Formula & Functional & Result \\
\hline
cubic KF(100)/cubic LaAlO$_{3}$(100) & r2SCAN+rVV10 & work of separation 1.81 J/m²; shortest distance across 1.90 Å; interface dipole -3.10 eV \\
tetragonal TiH$_{2}$(101)/hexagonal Ti(10-11) & r2SCAN+rVV10 & work of separation 3.42 J/m²; shortest distance across 1.86 Å; contact potential 0.00960 eV \\
I4/mcm Hf2Si(101) on P6/mmm FeSn(20-21) & r2SCAN+rVV10 & work of separation 3.08 J/m²; shortest distance across 2.36 Å; contact potential -0.838 eV \\
orthorhombic Ru$_{4}$Si$_{3}$(001)/tetragonal Ga$_{2}$Te$_{5}$(101) & r2SCAN+rVV10 & shortest distance across 2.49 Å; interface dipole -0.573 eV \\